Computed values

* sphene (calcium titanosilicate) (C2/c), (110)-oriented surface, top layer O, then CaSiO, from the bulk band edges: HSE06 valence band maximum below the vacuum level 8.83 eV
* HgCd2Se3 (Cc), neutral Se vacancy, site 4a at 0.37 0.42 0.12, Se-rich: r2SCAN+rVV10 E_form 2.02 eV
* Cu3Sn (P63/mmc), dilute Mn solute: r2SCAN (remark: it replaces Cu) ΔH_sol at saturation 0.28 eV, solute relaxation volume 3.6 Å³ per solute atom, solute magnetic moment 3.8 Bohr magnetons
* NaMn2H2Si3BO11 (P-1), (001) surface, ending in H (out of NaH) over O, B, O, HO, O, O, Na (out of NaH), Si, Si and O, from the bulk band edges: HSE06 valence band maximum below the vacuum level 7.18 eV
* monoclinic zirconium(IV) oxide, O_{i}–Ti_{Zr}: r2SCAN (remark: the host may rearrange around Ti_Zr–O_i(-3)) binding energy (energy released on pairing) for (Ti_{Zr}–O_{i})^-3 formed from Ti_{Zr}^-1 + O_{i}^-2 0.02 eV
* Na2VO(P2O7) (P21/c), (010) surface, ending in Na over O and O: r2SCAN+U perpendicular relaxation of the outermost sodium atoms away from the slab's central plane -0.95 angstrom
* cubic ruthenium diselenide, N_{Se}: r2SCAN with HSE06 band edges (remark: further charges may be stable) charge-state transition level (+3/+2) referenced to the VBM 0.53 eV, charge-state transition level (+3/+2) under the CBM 0.73 eV, charge-state transition level (+2/+1) referenced to the VBM 0.75 eV, charge-state transition level (+2/+1) under the CBM 0.51 eV, charge-state transition level (+1/−1) referenced to the VBM 1.05 eV, charge-state transition level (+1/−1) under the CBM 0.21 eV
* thallium neodymium sulfide TlNdS2 (R-3m), V_{Tl}, Δμ at the growth limit of lowest defect ΔH_f: r2SCAN+rVV10 with HSE06 band edges formation energy with the Fermi level at midgap 0.06 eV